Simulation summary

Compound & Symmetry & System & Method & Result \\
\hline
K2PdPbO4 & No. 119 & - & DFT-PBE & lowest q = 0 optical phonon frequency ν_opt (minus sign if imaginary) -172.0 cm⁻¹ \\
AlB2 & No. 191 & - & DFT-PBE & lowest q = 0 optical phonon frequency ν_opt (minus sign if imaginary) 287.4 cm⁻¹ \\
cinnabar HgTe & No. 152 & under an applied pressure of 3 GPa & MACE-MPA-0 (machine-learned potential) & lowest q = 0 optical phonon frequency ν_opt (minus sign if imaginary) 26.66 cm⁻¹ \\
wurtzite GaAs & - & uniaxial [1-100] strain of -2.4%, laterally clamped & SevenNet-0 (machine-learned potential) & lowest q = 0 optical phonon frequency ν_opt (minus sign if imaginary) 64.56 cm⁻¹ \\
Rb2ClBr & No. 123 & -1.5% isotropic strain within the (001) plane & DFT-PBE & lowest q = 0 optical phonon frequency ν_opt (minus sign if imaginary) 43.70 cm⁻¹; relative permittivity ε_r (electronic contribution, averaged over directions) 2.740; isotropically averaged refractive index n(λ → ∞) 1.655; n_e − n_o 0.000 \\
CdBr2 & - & freestanding sheet, fixed CdCl2 cell & DFT-PBEsol & lowest q = 0 optical phonon frequency ν_opt (minus sign if imaginary) 76.24 cm⁻¹ \\
Co2P & No. 225 & (001)-plane biaxial strain: +2.25%, cell clamped out of plane & PET-OMat-S (machine-learned potential) & lowest q = 0 optical phonon frequency ν_opt (minus sign if imaginary) 258.5 cm⁻¹ \\
delafossite CuInO2 & No. 166 & +0.75% isotropic strain within the (11-20) plane & PET-OMAD-S (machine-learned potential) & lowest q = 0 optical phonon frequency ν_opt (minus sign if imaginary) 117.3 cm⁻¹ \\